First-principles data

r²SCAN predicts that Sc impurity at the Σ7 (21-30)[0001] symmetric tilt grain boundary in hexagonal close-packed Ru (substituting for Ru 1.1 Å from the boundary plane, one solute atom per 0.61 nm²) (remark: this method missed its lab check) has a segregation energy from a substitutional site in bulk Ru (negative if bound) of -0.98 eV.